{"formula": "Au2Ag", "sg": "Fddd", "case": "Cd incorporated on the Ag sublattice, 1 out of 8", "xc": "OFR2", "density of electronic states g(E) within roughly 0.4 eV on either side of the Fermi level [states/eV per atom]": 0.296}
{"formula": "BaAgGa6", "sg": "P4/mmm", "xc": "r²SCAN+D3(BJ)", "remark": "doubtful: the average over energy may be far from the value at the Fermi level itself, and can even change the other way", "density of electronic states g(E) within roughly 0.4 eV on either side of the Fermi level [states/eV per atom]": 0.290}
{"formula": "Ir3PtGa4", "sg": "P4/mmm", "case": "neutral Ga-on-Pt antisite, 32-atom supercell", "xc": "DFT-r2SCAN", "density of electronic states g(E) within roughly 0.4 eV on either side of the Fermi level [states/eV per atom]": 0.305}
{"formula": "Ti3Ag2Al", "sg": "P4/mmm", "xc": "GAM", "density of electronic states g(E) within roughly 0.4 eV on either side of the Fermi level [states/eV per atom]": 1.139, "spin polarisation near the Fermi level [%]": 1.20, "highest spin magnetic moment among all atomic sites [μB]": 0.521}
{"formula": "Ag7AuCuSn2", "sg": "Cm", "xc": "WC", "density of electronic states g(E) within roughly 0.4 eV on either side of the Fermi level [states/eV per atom]": 0.287}
{"formula": "BaZn2Al", "sg": "R-3m", "xc": "DFT-r2SCAN", "density of electronic states g(E) within roughly 0.4 eV on either side of the Fermi level [states/eV per atom]": 0.596}
{"formula": "Zr2TiNbN4", "sg": "P4mm", "xc": "DFT-HSE06", "density of electronic states g(E) within roughly 0.4 eV on either side of the Fermi level [states/eV per atom]": 0.289}
{"formula": "D03 WTa3", "xc": "DFT-PBEsol", "density of electronic states g(E) within roughly 0.4 eV on either side of the Fermi level [states/eV per atom]": 1.042}
{"formula": "BaCaCuBiO5", "sg": "P4mm", "xc": "DFT-PBEsol", "remark": "doubtful", "density of electronic states g(E) within roughly 0.4 eV on either side of the Fermi level [states/eV per atom]": 0.240}
{"formula": "YPt2Ge2", "sg": "P4/nmm", "xc": "DFT-PBEsol", "density of electronic states g(E) within roughly 0.4 eV on either side of the Fermi level [states/eV per atom]": 0.514}
{"formula": "HfTiP", "sg": "P31m", "case": "neutral P vacancy (next to 6 Hf and 3 Ti), 27-atom cell", "xc": "DFT-r2SCAN", "density of electronic states g(E) within roughly 0.4 eV on either side of the Fermi level [states/eV per atom]": 0.654}
{"formula": "Ti4MnCu", "sg": "P4/mmm", "case": "Hf substituting for Ti (13-fold site), 1 in 16", "xc": "DFT-HSE06", "density of electronic states g(E) within roughly 0.4 eV on either side of the Fermi level [states/eV per atom]": 0.730}
{"formula": "Ag2ZnAsS4", "sg": "I-4", "xc": "DFT-r2SCAN", "remark": "doubtful: the cell's symmetry or starting geometry may have kept it from a lower structure", "density of electronic states g(E) within roughly 0.4 eV on either side of the Fermi level [states/eV per atom]": 0.303}
{"formula": "PtAu3", "sg": "C2/m", "case": "neutral Pt monovacancy, 32-atom supercell", "xc": "r²SCAN+SOC", "density of electronic states g(E) within roughly 0.4 eV on either side of the Fermi level [states/eV per atom]": 0.314}
{"formula": "La4Ni6Pt2SiGe7", "sg": "I-42m", "xc": "DFT-r2SCAN", "density of electronic states g(E) within roughly 0.4 eV on either side of the Fermi level [states/eV per atom]": 0.572, "excess enthalpy over a mechanical mixture of P-4m2 La2Ni3PtGe4 and P-4m2 La2Ni3PtSi4 [meV/atom]": 2.745}
{"formula": "Ta2AlC MAX phase", "xc": "optB86b-vdW", "density of electronic states g(E) within roughly 0.4 eV on either side of the Fermi level [states/eV per atom]": 0.313}
{"formula": "CaY5Se6", "sg": "C2/m", "xc": "DFT-PBEsol", "density of electronic states g(E) within roughly 0.4 eV on either side of the Fermi level [states/eV per atom]": 0.425}
{"formula": "FeNiSe4", "sg": "C2/m", "case": "Mn substituting for Ni, 1 in 6", "xc": "DFT-r2SCAN", "density of electronic states g(E) within roughly 0.4 eV on either side of the Fermi level [states/eV per atom]": 0.528, "spin polarisation near the Fermi level [%]": -10.24, "total magnetization of the cell [μB]": 16.45, "highest spin magnetic moment among all atomic sites [μB]": 3.281}
{"formula": "ScMoNi6", "sg": "Pmm2", "case": "Mn incorporated on the Mo sublattice, 1 out of 4", "xc": "BEEF-vdW", "density of electronic states g(E) within roughly 0.4 eV on either side of the Fermi level [states/eV per atom]": 0.892, "spin polarisation near the Fermi level [%]": -0.44, "total magnetization of the cell [μB]": 4.347, "highest spin magnetic moment among all atomic sites [μB]": 3.312}
{"formula": "Co3NiO8", "sg": "R-3m", "case": "neutral Ni-on-Co antisite, 24-atom supercell", "xc": "DFT-r2SCAN", "remark": "doubtful: the cells may differ in a second way, such as a distortion that only some of them made, so their differences needn't come from the stated change", "density of electronic states g(E) within roughly 0.4 eV on either side of the Fermi level [states/eV per atom]": 0.225, "spin polarisation near the Fermi level [%]": -75.82, "highest spin magnetic moment among all atomic sites [μB]": 0.924}
{"formula": "ordered Sn0.5Ge0.25Si0.25", "sg": "Cm", "case": "neutral Sn monovacancy (next to 3 Ge and 1 Sn), 24-atom supercell", "xc": "DFT-HSE06", "density of electronic states g(E) within roughly 0.4 eV on either side of the Fermi level [states/eV per atom]": 0.141}
{"formula": "Ba2Mg3Ag", "sg": "R-3m", "case": "Sr incorporated on the Ba sublattice, 1 out of 8", "xc": "DFT-PBEsol", "density of electronic states g(E) within roughly 0.4 eV on either side of the Fermi level [states/eV per atom]": 0.851}
{"formula": "V5Ga2Si", "sg": "Fmmm", "case": "neutral Si-on-Ga antisite, 32-atom cell", "xc": "DFT-HSE06", "density of electronic states g(E) within roughly 0.4 eV on either side of the Fermi level [states/eV per atom]": 0.375}
{"formula": "RuNi4Si10", "sg": "C2/m", "xc": "DFT-r2SCAN", "density of electronic states g(E) within roughly 0.4 eV on either side of the Fermi level [states/eV per atom]": 0.235}
{"formula": "IrNi3Ge2", "sg": "Pmc21", "case": "Ga substituting for Ge (next to 4 Ir and 5 Ni), 1 in 8", "xc": "r²SCAN+rVV10", "density of electronic states g(E) within roughly 0.4 eV on either side of the Fermi level [states/eV per atom]": 0.453}
{"formula": "ScTiCu4GaAl", "sg": "P4/mmm", "xc": "r²SCAN+rVV10", "density of electronic states g(E) within roughly 0.4 eV on either side of the Fermi level [states/eV per atom]": 0.290}
{"formula": "BaScV2O8", "sg": "P-3m1", "case": "neutral Sc-on-vanadium antisite, 36-atom supercell", "xc": "DFT-r2SCAN", "remark": "doubtful", "density of electronic states g(E) within roughly 0.4 eV on either side of the Fermi level [states/eV per atom]": 0.467, "spin polarisation near the Fermi level [%]": -60.33, "total magnetization of the cell [μB]": 5, "highest spin magnetic moment among all atomic sites [μB]": 1.227}
{"formula": "TaNbC2", "sg": "P-6m2", "xc": "DFT-r2SCAN", "remark": "doubtful: the k-mesh, or the interpolation on it, may be too coarse", "density of electronic states g(E) within roughly 0.4 eV on either side of the Fermi level [states/eV per atom]": 0.367}
{"formula": "BaPd4SnP2", "sg": "P4/mmm", "case": "neutral Ba monovacancy, 32-atom supercell", "xc": "r²SCAN+SOC", "density of electronic states g(E) within roughly 0.4 eV on either side of the Fermi level [states/eV per atom]": 0.553}
{"formula": "YZn6Ga2", "sg": "P4/mmm", "case": "La substituting for Y, 1 in 4", "xc": "HSE03", "density of electronic states g(E) within roughly 0.4 eV on either side of the Fermi level [states/eV per atom]": 0.222}
{"formula": "TiNb2Si5Ge", "sg": "C2", "xc": "DFT-PBEsol", "density of electronic states g(E) within roughly 0.4 eV on either side of the Fermi level [states/eV per atom]": 0.295, "Hill shear modulus [GPa]": 137.5, "modulus of elasticity (Hill average) [GPa]": 325.7, "maximum zone-centre phonon frequency ω_max of the modelled cell [cm^-1]": 392.6, "excess enthalpy over a mechanical mixture of C222 TiNb2Ge6 and C222 TiNb2Si6 [meV/atom]": 9.163, "Hill-averaged Poisson ratio": 0.184}
{"formula": "Nb3Te4", "sg": "P63/m", "case": "vanadium incorporated on the Nb sublattice, 1 out of 12", "xc": "DFT-PBEsol", "density of electronic states g(E) within roughly 0.4 eV on either side of the Fermi level [states/eV per atom]": 0.452}